r²SCAN+rVV10 run on LaInPo2 [Amm2] finished: E_hull = 0.0 meV/atom, cohesive energy per atom = 4.04 eV atom⁻¹, D_calc = 8.44 g/cm³, SOC-corrected formation energy = -1.009 eV atom⁻¹
r²SCAN+U+rVV10 run on Rb3Mn2Br8 [R-3m] finished: J_s = 0.23 T, degree of spin polarisation at the Fermi energy = 100 %
r²SCAN+U run on Ba2FeSnO6 [Fm-3m] finished: atomic volume = 13 Å³/atom
r²SCAN+rVV10 run on KIO2Cl2 [Cmcm] finished: calculated lowest direct bandgap including spin-orbit interaction = 3.71 eV
r²SCAN + spin-orbit coupling run on Na4CdSi2Se6 [C2] finished: valence-band spin-splitting energy = 26 meV, conduction-band spin splitting Δ_c = 0.00 meV
DFT-r2SCAN run on Y2Ir3AuGa4 [P-4m2] finished: E_f = -0.7 eV atom⁻¹
DFT-r2SCAN run on IrZnBi [I4/mmm] finished: interband ε_2 at 0.5 eV = 71, interband ε_2 at 0.75 eV = 48, interband ε_2 at 1 eV = 39, interband ε_2 at 1.25 eV = 36, interband ε_2 at 1.5 eV = 28, interband ε_2 at 2 eV = 27
r²SCAN+U run on K3CeV2O8 [P-3m1] finished: CBM effective mass = 2.00 m₀